crystal	space group	functional	remark	energy of mixing ΔE_mix (reference states: Cs₃SnSb₃ and Cs₃SnBi₃, both in space group Cm) [meV atom⁻¹]
Cs6Sn2BiSb5	P1	GGA-PBEsol	doubtful: it relaxed to a cell whose proportions differ from the given one's by over 8%	-2.296